Computed values

* otherwise H-terminated Ge(110), reaction PH2C(CH3)3(g) → PHC(CH3)3* + H* (dissociative adsorption) at two bonded surface atoms (bare Ge and bare Ge), 1.36 nm² cell: RPBE//r2SCAN+rVV10 (remark: not checked against measurements) adsorption energy before reaction (negative if bound) -0.25 eV, reaction energy (from the separated reactants to the product) -0.24 eV
* gas-phase dissociative ionization e⁻ + FeCp(SiH3)(CO)2 → FeCp(CO)2 + SiH3⁺ + 2 e⁻: ωB97M-V//ωB97X-D3(BJ) (remark: not checked against measurements; the double hybrid and the other functionals disagree) thermochemical threshold energy at 0 K 10.47 eV
* Si–O bond-breaking reaction in acid hydrolysis of SiGe oxide with H3O⁺(aq), modeled by the Si(OH)3-OGe(OH)3 cluster, 3 further explicit waters, etchant at 1 mol/L, associative path: ωB97M-V/C-PCM//B3LYP-D4 (remark: this method missed its lab check; probably too high, as the hydronium must stay beside the bond) Gibbs energy of the reactant complex relative to the separated reactants (25 °C) 30.9 kJ/mol, Gibbs energy of the first transition state relative to the separated reactants (Si-O forms and H transfer, 25 °C) 82.7 kJ/mol, Gibbs energy of the first intermediate relative to the separated reactants (adduct, 25 °C) 78.9 kJ/mol, Gibbs energy of the second intermediate relative to the separated reactants (adduct, 25 °C) 92.3 kJ/mol, Gibbs energy of the product complex relative to the separated reactants (25 °C) 49.2 kJ/mol
* graphite(0001), one impact of a neutral 48 eV Ar atom, incident along the normal, aimed at a point 0.1 Å from the middle of the widest gap between the top atoms, on a line that passes 1.32 Å from C at the top and 1.36 Å from C at the top, slab at 0 K, depths below the host's highest atom, negative above it: r2SCAN molecular dynamics (remark: one trajectory, not a mean) distance from the projectile to its nearest atom (at 0.9 fs) 3.43 Å, distance from the projectile to its nearest atom (at 5.1 fs) 2.85 Å, distance from the projectile to its nearest atom (at 9.5 fs) 2.30 Å, distance from the projectile to its nearest atom (at 14.2 fs) 1.87 Å, distance from the projectile to its nearest atom (at 16.4 fs) 1.77 Å, distance from the projectile to its nearest atom (at 22.6 fs) 1.79 Å
* amorphous In-Ga-Zn oxide (In:Ga:Zn = 1:2:1), O atom (bonded to 2 Ga and 1 Zn; 3.13 Å from the defect) at interstitial H (charge -1; as a hydroxyl; nearest metals Zn at 2.4 Å, Ga at 2.5 Å, Zn at 2.6 Å, Ga at 2.7 Å and Zn at 2.7 Å): r²SCAN (remark: such values missed their lab check; a learned potential made the glass; it may ionize in a larger cell; metals trap two of the electrons, and in HSE06 such forms are almost never as stable as charge +1) quadrupole coupling C_Q of ¹⁷O 4.97 MHz, field-gradient asymmetry η 0.59
* hafnium silicon telluride (P4/nmm, tetragonal): r²SCAN (remark: without dispersion, so weakly bound layers or chains may lie too far apart) lattice constant a 3.653 Å, lattice constant c 10.330 Å [experiment: a = 3.67, c = 9.73 Å]
* interface between bcc molybdenum (110) and fcc rhodium (111), listed from the bottom up, matched at 9:11 surface cells, strained by up to 2.2%, each crystal's close-packed rows turned from the last one's by 5°: GGA-PBEsol (remark: the same calculation in r2SCAN missed its lab check; an idealized interface) work of adhesion (between the lower Mo and the upper Rh) 5.41 J/m²
* isolated system of one neutral iron atom and one neutral germanium atom, lowest electronic state found, head-on collision, by centre-of-mass energy: scalar-relativistic PBE0 (remark: not checked against measurements) distance of closest approach (at 1000 eV) 0.541 Å, distance of closest approach (at 3000 eV) 0.3836 Å
* LuIr3B2 (P6/mmm), r2SCAN structure: LAK + Boltzmann transport with a constant relaxation time (remark: the same calculation in r2SCAN missed its lab check on Hall coefficients for a constant mean free path; the mean Hall coefficient's sign depends on the scattering that is assumed; so anisotropic that a polycrystal's value can lie far from the mean) ordinary weak-field Hall coefficient at 295 K (negative if electron-like) (field along a) 3.17 ×10⁻¹⁰ m³/C, ordinary weak-field Hall coefficient at 295 K (negative if electron-like) (field along c) -4.98 ×10⁻¹⁰ m³/C, ordinary weak-field Hall coefficient at 295 K (negative if electron-like) (averaged over directions) 0.456 ×10⁻¹⁰ m³/C
* dissociation of adsorbed CH2CH(CH2)O into adsorbed CH2CHCH2 and O on Ir(211): harmonic transition-state theory on rev-vdW-DF2 (remark: this method missed its lab check on barriers) log10 of the forward rate constant in s⁻¹ (200 °C) 6.2, log10 of the forward rate constant in s⁻¹ (300 °C) 7.5, log10 of the forward rate constant in s⁻¹ (400 °C) 8.4, log10 of the backward rate constant in s⁻¹ (300 °C, per site at unit coverages) -6.7
* 0.5 ML O(3-fold hollow)/Mo(110)-(2×1), surface Mo atom (bonded to 2 O and 10 Mo, and to Cl of the adsorbate; 1.2 Å below the adsorbate-free surface's top heavy atom) beside intact adsorbed HfCl4, coverage 0.89 per nm²: r2SCAN ΔSCF on r2SCAN+rVV10 geometries (remark: its lab check passed, but had no case like this; at best metastable, as a reacted form is lower) core-level Mo 3d5/2 binding energy (from the Fermi level, calibrated to one measured line) 228.23 eV, core-level Mo 3d5/2 binding-energy shift (relative to the substrate's own line) 0.33 eV, initial-state part of the Mo 3d5/2 shift (relative to the substrate's own line) 0.40 eV, final-state (screening) part of the Mo 3d5/2 shift (relative to the substrate's own line) -0.07 eV
* titanium disilicide (Cmcm, orthorhombic), chemical (antisite) disorder, long-range order parameter 0.75, where 1 is ordered and 0 random: GGA-PBEsol root-mean-square displacement of the atoms from their lattice sites 0.30 Å, largest principal strain against the perfect crystal at equal volume (in any cell, uncertain by up to 2 points) 2.9 %
* a regular Al-O bond near the interface of amorphous Al2O3 on amorphous InGaZnO4, 0.8 Å into the amorphous Al2O3 from interface 2, total charge 0, reaction: Al-O + H2 → Al-H + H-O: RPBE (remark: one path at one site in one model; not checked against measurements) energy of the initial state relative to the neutral site alone and H2 in the gas 1.21 eV, energy of the final state relative to the neutral site alone and H2 in the gas 1.69 eV
* anti-CdI2-type dititanium oxide: rev-vdW-DF2 (remark: not checked against measurements) harmonic enthalpy of formation at 298 K (from solid Ti and O2 gas at 1 bar) -1.933 eV/atom
* Ga in place of one Cu atom 5.4 Å below the Cu(100) surface: r2SCAN+rVV10 on rescaled rev-vdW-DF2 geometries (remark: the same calculation in rev-vdW-DF2 missed its lab check on pure metals) substitution energy (Ga taken from gaseous GaH3 minus 3/2 H2, Cu returned to solid Cu) -1.99 eV
* Zr2PdSb3 (P-4m2, tetragonal), r2SCAN structure: r2SCAN + SOC + Boltzmann transport with a constant mean free path (remark: the same calculation in r2SCAN missed its lab check; a component's sign depends on the scattering that is assumed; so anisotropic that a polycrystal's value can lie far from the mean) ordinary weak-field Hall coefficient at 295 K (negative if electron-like) (field along a) 4.76 ×10⁻¹⁰ m³/C, ordinary weak-field Hall coefficient at 295 K (negative if electron-like) (field along c) 1.80 ×10⁻¹⁰ m³/C, ordinary weak-field Hall coefficient at 295 K (negative if electron-like) (averaged over directions) 3.77 ×10⁻¹⁰ m³/C
* polar orthorhombic ZrO2 (space group 29) with a cation-site Si fraction of 6.25%, (001) film at -2% biaxial strain, one quasi-random Zr30Si2O64 cell, uniform polarization reversal through the tetragonal structure: GGA-PBEsol (remark: not checked against measurements) switching barrier 31.2 meV per formula unit, energy of the reversed state relative to the start, with the dopants left in place 12.8 meV per formula unit, spontaneous polarization (half the charge switched along c) 50.8 μC/cm²
* wet chemical oxidation of the Al-Sb bond in AlSb (cluster model Al(OH)2(H2O)-SbH2) by aqueous H2O2, 3 further explicit waters, etchant at 1 mol/L, multistep oxidation: LC-ωPBE-D3(BJ)/SMD//B3LYP-D4 (remark: this method missed its lab check; includes the metal's uptake of water; the metal may hold too few waters) Gibbs energy of the product complex relative to the separated reactants (25 °C) -429.9 kJ/mol
* disilicon dinitride oxide (Cmc21, orthorhombic), Pd_Si center, with the pure elements as reservoirs: HSE (remark: a hybrid suits this metal reservoir poorly; not checked against measurements) formation energy with Fermi level at valence band top (charge -3) 20.15 eV, formation energy with Fermi level at valence band top (charge -4) 25.67 eV
* adsorbed BO on the Ru/Si-terminated (110) surface of CsCl-type RuSi: rev-vdW-DF2 shortest bond from adsorbate B to surface Ru 2.04 Å, B-O bond length within the adsorbate 1.25 Å
* gaseous Sn(SiCl3)Cl3, name: trichloro(trichlorosilyl)tin: ωB97M-V//ωB97X-D3(BJ) (remark: not checked against measurements) vertical ionization energy 10.62 eV, adiabatic ionization energy 9.89 eV, vertical electron affinity 0.80 eV, adiabatic electron affinity 2.33 eV, anion vertical detachment energy 3.60 eV
* acidic B–O hydrolysis (cluster: B(OH)2-OB(OH)2, model for: B2O3, etchant: aq. H3O⁺), 3 further explicit waters, etchant at 1 mol/L, associative path: PBE0-D3(BJ)/SMD//B3LYP-D4 (remark: this method missed its lab check; the change with temperature is unreliable; probably too high, as the hydronium must stay beside the bond) log10 of the Eyring rate per bond in s⁻¹ (80 °C, 1 mol/L of etchant) 1.9, log10 of the Eyring rate per bond in s⁻¹ (160 °C, 1 mol/L of etchant) 2.0
* Pt(MeCp)Me3 adsorbed on hydroxylated monoclinic HfO2(-111), with 2.3 terminal OH, 2.3 bridging OH and 2.3 H2O per nm², coverage 0.76 per nm², intact: RPBE-D3//r2SCAN+rVV10 (remark: not checked against measurements) adsorption energy (negative if bound) -0.73 eV
* amorphous InGaZnO4 (cooled at 270 K/ps), Ga atom (neighbours O at 1.79, 1.83, 1.85 and 1.99 Å; nearest metal Ga at 2.72 Å; 3.15 Å from the defect) at an O vacancy (charge +2; the missing O was bonded to 2 In and 1 Ga; nearest metals In at 2.6 Å, In at 2.6 Å, Zn at 2.8 Å, In at 2.9 Å and Ga at 3.1 Å): r²SCAN (remark: such values missed their lab check; a learned potential made the glass) quadrupole coupling C_Q of ⁷¹Ga 27.7 MHz, field-gradient asymmetry η 0.38
* B-Ta2O5 (C2/c), Mn on Ta's site: HSE (remark: this method missed its lab check on levels) zero phonon line (hole capture at charge -2) 2.39 eV, relaxation energy (hole capture at charge -2) 1.10 eV, mean phonon energy (hole capture at charge -2) 82 meV, lower bound on the Huang Rhys factor (hole capture at charge -2) 13.4, classical barrier to nonradiative capture (hole capture at charge -2) 0.38 eV, emission peak if radiative (hole capture at charge -2) 1.29 eV
* Rh2Si (Pnma, orthorhombic), (111) surface plane, outer planes as cut: Rh/Rh/Rh/Rh at depths of 0.0/0.2/0.3/0.5 Å, axes: 5.5 × 3.9 × 7.4 Å: optB88-vdW//rev-vdW-DF2 (remark: not checked against measurements) work function 4.9 eV
* sellaite (magnesium fluoride), In_Mg center: r2SCAN with HSE06 band edges (remark: such peaks were too low in GaN; this method missed its lab check on levels) emission peak if radiative (hole capture at charge 0) 4.73 eV
* elementary step AlFI2* → AlI2* + F* at the Al/Co-terminated (110) surface of CoAl: r2SCAN+rVV10//rev-vdW-DF2 (remark: the same calculation in rev-vdW-DF2 missed its lab check; an adsorbate has partly split; the energy of spin polarization is rev-vdW-DF2's; the barrier may be too low, as DFT didn't follow the whole path; the slab's lower magnetic state isn't used) activation barrier from the adsorbed reactant 2.03 eV
* amorphous SiO2 with 4.1 F per nm², etch step (*O)2SiF2 + CHF3(g) → (*O)SiF3 + *OCHF2 (CHF3 breaking the Si-O back bond), at the Si that starts bonded to F at 1.56, F at 1.58, O at 1.60 and O at 1.61 Å, whose 1.61 Å bond breaks, 1.45 nm² cell: transition-state theory on HSE06-D3(BJ)//r2SCAN+rVV10 with a CCSD(T) cluster correction (remark: r2SCAN+rVV10 missed its lab check on barriers; one patch of a glass that a learned potential made; one site of one small amorphous model; the surface is metastable, as it has a lower form) log10 of the rate of crossing the barrier in s⁻¹ (from the gas at 1 Torr, per free site, 25 °C) -42.0, log10 of the rate of crossing the barrier in s⁻¹ (from the gas at 1 Torr, per free site, 250 °C) -23.3, log10 of the rate of crossing the barrier in s⁻¹ (from the gas at 1 Torr, per free site, 600 °C) -13.1, log10 of the rate constant of crossing the barrier in s⁻¹ (from the adsorbed state, 25 °C) -35.6, log10 of the rate constant of crossing the barrier in s⁻¹ (from the adsorbed state, 250 °C) -15.4, log10 of the rate constant of crossing the barrier in s⁻¹ (from the adsorbed state, 600 °C) -4.6
* gas-phase reaction Cd(NMe2) → Cd + NMe2: ωB97M-V//PBE0-D3(BJ) (remark: not checked against measurements) bond dissociation enthalpy at 298 K 7.4 kJ/mol, Gibbs energy of reaction at 298 K and 1 bar -23 kJ/mol, Gibbs energy of reaction at 500 K and 1 bar -44 kJ/mol, Gibbs energy of reaction at 700 K and 1 bar -65 kJ/mol
* clean RuAl(110) surface, surface Ru atom (bonded to 6 Al and 4 Ru, and to W and Cl of the adsorbate; 0.2 Å above the adsorbate-free surface's top heavy atom; one of 2 alike) beside reacted WCl6 (split into Cl4W (on Al and Ru) and 2 × Cl (on Al and Ru)), coverage 1.00 per nm²: r2SCAN ΔSCF on r2SCAN+rVV10 geometries (remark: its lab check passed, but had no case like this; its calibration, in a metal, may not carry over; other products may be lower) core-level Ru 3d5/2 binding energy (from the Fermi level, calibrated to one measured line) 279.50 eV
* CHCCH adsorbed on the Ru(10-11) surface: optB88-vdW//rev-vdW-DF2 (remark: the same calculation in rev-vdW-DF2 missed its lab check) formation energy (against CH4(g) and H2(g)) 2.38 eV